Computed values

SmPaO4 (Fd-3m), ion: Cu, by: interstitial, directions: 1
functional: r²SCAN (on a learned potential's structures, which DFT didn't relax again where its forces were small, with any size correction from that potential's own relaxations)
interstitial Cu migration barrier along the lowest-energy path: 2.73 eV

Mg2InTaO6 (R3), ion: Cu, by: interstitial, directions: 1
functional: r²SCAN (on a learned potential's structures, which DFT didn't relax again where its forces were small, with any size correction from that potential's own relaxations)
interstitial Cu migration barrier along the lowest-energy path: 0.96 eV

BaTcO3 (P63/mmc), ion: Cu, by: interstitial, directions: 1
functional: r²SCAN (on a learned potential's structures, which DFT didn't relax again where its forces were small, with any size correction from that potential's own relaxations)
interstitial Cu migration barrier along the lowest-energy path: 2.82 eV

Ba2CdZrO5 (Ima2), ion: Cu, by: interstitial, directions: 1
functional: r²SCAN (on a learned potential's structures, which DFT didn't relax again where its forces were small, with any size correction from that potential's own relaxations)
remark: here with no correction for the supercell's size
interstitial Cu migration barrier along the lowest-energy path: 0.86 eV

Sr2Al2O5 (Ima2)
functional: r²SCAN (on a learned potential's structures, which DFT didn't relax again where its forces were small, with any size correction from that potential's own relaxations)
interstitial Cu migration barrier along the lowest-energy path: 1.12 eV

Ba3Sc2Te2O12 (P-4m2)
functional: r²SCAN (on a learned potential's structures, which DFT didn't relax again where its forces were small, with any size correction from that potential's own relaxations)
remark: here with no correction for the supercell's size
interstitial Cu migration barrier along the lowest-energy path: 3.31 eV

pseudobrookite magnesium dititanate, ion: Cu, by: interstitial, directions: 1
functional: r²SCAN (on a learned potential's structures, which DFT didn't relax again where its forces were small, with any size correction from that potential's own relaxations)
interstitial Cu migration barrier along the lowest-energy path: 0.88 eV

brownmillerite dicalcium aluminate
functional: r²SCAN (on a learned potential's structures, which DFT didn't relax again where its forces were small, with any size correction from that potential's own relaxations)
interstitial Cu migration barrier along the lowest-energy path: 0.44 eV

Gd2Si2O7 (P-1)
functional: r²SCAN (on a learned potential's structures, which DFT didn't relax again where its forces were small, with any size correction from that potential's own relaxations)
interstitial Cu migration barrier along the lowest-energy path: 1.29 eV

fresnoite-type Rb2V3O8
functional: r²SCAN+U (on a learned potential's structures, which DFT didn't relax again where its forces were small, with any size correction from that potential's own relaxations)
interstitial Cu migration barrier along the lowest-energy path: 1.15 eV

Mg3In2Si3O12 (Pnma), ion: Cu, by: interstitial, directions: 1
functional: r²SCAN (on a learned potential's structures, which DFT didn't relax again where its forces were small, with any size correction from that potential's own relaxations)
interstitial Cu migration barrier along the lowest-energy path: 2.42 eV

beta-BFO (Pnma)
functional: r²SCAN+U (on a learned potential's structures, which DFT didn't relax again where its forces were small, with any size correction from that potential's own relaxations)
remark: here with no correction for the supercell's size
interstitial Cu migration barrier along the lowest-energy path: 0.77 eV